{"formula": "thortveitite-type Sc2Si2O7", "case": "+2.4% biaxial strain in the (001) plane", "xc": "MS1", "total energy per atom referenced to zero strain [meV atom⁻¹]": 9.534, "mean biaxial stress (tension positive) [GPa]": 5.626}
{"formula": "Mg2CdZn3O6", "sg": "P3m1", "case": "-0.8% biaxial strain in the (10-10) plane", "xc": "LDA", "total energy per atom referenced to zero strain [meV atom⁻¹]": 1.401, "mean biaxial stress (tension positive) [GPa]": -2.892}
{"formula": "MnSiO3", "sg": "R-3, #148", "case": "+1.6% biaxial strain in the (0001) plane", "xc": "MACE-MPA-0 (machine-learned potential)", "total energy per atom referenced to zero strain [meV atom⁻¹]": 6.973, "mean biaxial stress (tension positive) [GPa]": 6.931}
{"formula": "Ba3Sc4O9", "sg": "R-3", "case": "+1.5% biaxial strain in the (11-20) plane", "xc": "r²SCAN+rVV10", "total energy per atom referenced to zero strain [meV atom⁻¹]": 5.564, "mean biaxial stress (tension positive) [GPa]": 4.089}
{"formula": "GaAs", "sg": "P42/mnm, #136", "case": "+2.4% biaxial strain in the (001) plane", "xc": "LDA", "total energy per atom referenced to zero strain [meV atom⁻¹]": 10.84, "mean biaxial stress (tension positive) [GPa]": 3.010}
{"formula": "Y2BiO2", "sg": "I4/mmm, #139", "case": "+3% uniaxial strain along [100]", "xc": "PBEsol", "remark": "doubtful", "total energy per atom referenced to zero strain [meV atom⁻¹]": 4.061}
{"formula": "CuO", "sg": "P42/mmc, #131", "case": "+3% biaxial strain in the (100) plane", "xc": "PET-MAD-S 1.6 (machine-learned potential)", "total energy per atom referenced to zero strain [meV atom⁻¹]": 19.95, "mean biaxial stress (tension positive) [GPa]": 9.797}
{"formula": "cubic AlSb", "case": "-3% uniaxial strain along [111], other dimensions held", "xc": "LDA", "total energy per atom referenced to zero strain [meV atom⁻¹]": 8.970, "uniaxial stress (tension positive) [GPa]": -3.390}
{"formula": "chalcopyrite CuAlTe2", "case": "-2.4% biaxial strain in the (001) plane, other dimensions held", "xc": "optB86b-vdW+U", "total energy per atom referenced to zero strain [meV atom⁻¹]": 11.72, "mean biaxial stress (tension positive) [GPa]": -2.971}
{"formula": "CuGePS", "sg": "R3m, #160", "case": "+1.12% shear strain between [1-100] and [11-20]", "xc": "HSE06", "total energy per atom referenced to zero strain [meV atom⁻¹]": 0.362, "shearing stress (τ) [GPa]": 0.542}
{"formula": "ordered BaSe0.25Te0.75", "sg": "Cmmm, #65", "case": "-1.6% biaxial strain in the (001) plane", "xc": "PBEsol", "total energy per atom referenced to zero strain [meV atom⁻¹]": 4.183, "mean biaxial stress (tension positive) [GPa]": -1.069}
{"formula": "ordered Ta0.75Nb0.25CoGe", "sg": "P-43m, #215", "case": "+1% uniaxial strain along [110], other dimensions held", "xc": "MACE-MPA-0+D3(BJ) (machine-learned potential)", "total energy per atom referenced to zero strain [meV atom⁻¹]": 1.500, "uniaxial stress (tension positive) [GPa]": 3.122}